Calculated properties

With HSE06 ΔSCF on r²SCAN+rVV10 geometries, we obtain for a C atom (in C2H5Al; bonded to 3 H and C) of the adsorbed product of the step O-H* + O-AlEt2* → (O)2AlEt* + C2H6 (earlier: AlEt3 monomer binds at O-H and loses Et as C2H6) on hydroxylated α-Al2O3(0001) termination with 15.3 μ-OH/nm² (at a coverage of 0.73/nm²) (remark: not checked against measurements; the product may have lower forms) a core-level C 1s binding-energy shift (relative to C bonded to 3 H and C in gaseous AlEt3) of -1.06 eV.
With RPBE ΔSCF on r²SCAN+rVV10 geometries, we obtain for a C atom (in C6H14NSi; bonded to H, N and 2 C; one of 2 alike) of reacted SiH3(NiPr2) (split into C6H14NSi (on Ir and O), 2 × H (on Ir) and OH (with O from the slab, with no bond to the surface)) on O-covered Ir(111) (0.25 ML, fcc sites, 2×2) (at a coverage of 0.98/nm²) (remark: not checked against measurements; other products may be lower) a core-level C 1s binding-energy shift (relative to C bonded to H, N and 2 C in gaseous SiH3(NiPr2), after adding the adsorbate-free surface's work function) of -1.14 eV.
Calculations on a C atom (in C6H18N3Si; bonded to 3 H and N; one of 6 alike) of reacted SiH(NMe2)3 (split into C6H18N3Si (on Ru) and H (on Ru)) on clean RuAl(110) surface (at a coverage of 1.00/nm²) with r²SCAN ΔSCF on r²SCAN+rVV10 geometries (remark: not checked against measurements; other products may be lower; the hole is probably overscreened in this small cell; a charge-transfer final state, so the main line may lie higher) yield a core-level C 1s binding-energy shift (relative to C bonded to 3 H and N in gaseous SiH(NMe2)3, after adding the adsorbate-free surface's work function) of -0.52 eV and a final-state (screening) part of the C 1s shift (relative to C bonded to 3 H and N in gaseous SiH(NMe2)3, after adding the adsorbate-free surface's work function) of -1.55 eV.
Calculations on a C atom (in C4F6; bonded to 2 C and F) of reacted hexafluorobutadiene (turned into C5H3F6 (with CH3 from the slab, on Si)) on α-cristobalite SiO2(101) with OSiMe3 and OH coverages of 2.4 and 2.4 nm⁻² (at a coverage of 0.61/nm²) with PBEsol ΔSCF on r²SCAN+rVV10 geometries (remark: not checked against measurements; one of several forms of this termination; other products may be lower) yield a core-level C 1s binding-energy shift (relative to C bonded to 2 C and F in gaseous C4F6) of -1.80 eV.